Calculated properties

At the r2SCAN meta-GGA level, an O atom (bonded to 2 In and 1 Ga; 3.09 Å from the defect) at an O vacancy holding one H (charge +1; as H on metal; the missing O was bonded to 3 In and 1 Zn; nearest metals Zn at 1.8 Å, In at 2.2 Å, In at 2.3 Å, In at 2.5 Å and Zn at 3.0 Å) in a-InGaZnO$_{4}$ (remark: not checked against measurements; a learned potential made the glass; without the cell's charged background, about 0.2 eV higher per unit of positive charge; with the core hole its sign may differ) shows an O 1s binding energy shift in the initial-state approximation, relative to the O mean in the pristine film of 0.20 eV and a change in the atom's initial-state O 1s binding energy on introducing the defect of 0.30 eV.